Computed values

formula; symmetry; system; theory; remark; result
beta-gallium oxide; -; vacancy–Ge defect pair (V(Ga)–Ge(Ga)), charge -1, spin 1/2, on the Ga site with 4 O at a mean 1.84 Å and the Ga site with 4 O at a mean 1.84 Å, about Cs symmetry; r²SCAN on HSE06 geometries; this charge is never the stable one; "combined contribution of all gallium atoms to the net spin magnetisation -0.02 electrons; combined contribution of all germanium atoms to the net spin magnetisation 0.00 electrons; combined contribution of all oxygen atoms to the net spin magnetisation 1.02 electrons"
InGaZnO4; P2/m; Ga on Zn's site next to Zn on Ga's site, Ga and Zn ordered in rows, charge +1, spin 1/2, about C1 symmetry; HSE06 hybrid DFT; -; "combined contribution of all gallium atoms to the net spin magnetisation -0.01 electrons; combined contribution of all indium atoms to the net spin magnetisation 0.00 electrons; combined contribution of all oxygen atoms to the net spin magnetisation 1.00 electrons; combined contribution of all zinc atoms to the net spin magnetisation 0.02 electrons"
gallium nitride; -; N–H defect pair (Nᵢ–Hᵢ), charge +1, spin 1/2, about C1 symmetry; HSE06 hybrid DFT; -; "combined contribution of all gallium atoms to the net spin magnetisation 0.04 electrons; combined contribution of all hydrogen atoms to the net spin magnetisation 0.01 electrons; combined contribution of all nitrogen atoms to the net spin magnetisation 0.94 electrons"